Computed values

Al [Fm-3m], Nb on Al's site at the 1/2⟨110⟩ 60° dislocation, Burgers vector 1/2⟨110⟩, line along ⟨110⟩, glide plane (111), one defect per 8.5 Å of line by PBEsol -> Nb nearest-neighbour distance at the dislocation core 2.71 Å, Loewdin partial charge of the niobium atom at the dislocation core 0.10 e, distance r from the core center, most stable site 1.0 Å, percentage excess in Voronoi volume at its preferred site in the pristine core -1.8 %